Simulation summary

r²SCAN+SOC run on CaLaBiTe (space group R3m), p-type conduction (remark: The undoped crystal's own electrons and holes change the coefficient by 10 μV/K or more up to 10¹⁹ per cm³ at 300 K, up to 10¹⁹ at 600 K and up to 10²⁰ at 900 K, and the second set's often at heavier doping and lower temperature too. Those values, of which some even have their sign reversed, hang on the gap, and on giving electrons and holes the same relaxation time. r2SCAN usually makes a gap too narrow. HSE06 gives these bands a gap of 0.14 eV) finished: thermoelectric power (TEP) at 300 K with doping of 1e+18 per cubic centimetre = 19 uV/K, thermoelectric power (TEP) at 300 K with doping of 1e+19 per cubic centimetre = 186 uV/K, thermoelectric power (TEP) at 300 K with doping of 1e+20 per cubic centimetre = 83 uV/K, thermoelectric power (TEP) at 300 K with doping of 1e+21 per cubic centimetre = 26 uV/K
HSE06+SOC run on Cu2HgSiS4 (space group I-42m) finished: undoped electrical conductivity over relaxation time along the a axis at 900 K = 0.00057 ×10¹⁸ per Ω m s, undoped conductivity σ along lattice vector c divided by scattering time τ at 900 K = 0.00036 ×10¹⁸ per Ω m s
r²SCAN run on Li2(BH4)(NH2) (space group R-3) finished: averaged Li self-IFC = 56 N/m, averaged B self-IFC = 513 N/m, averaged N self-IFC = 537 N/m, averaged H self-IFC = 180 N/m
r²SCAN+U run on Ca4VF10 (space group C2/m), temp. 300 K finished: wavenumber below which vibrational modes carry 50% of the heat current = 94 cm^-1, wavenumber below which vibrational modes carry 90% of the heat current = 252 cm^-1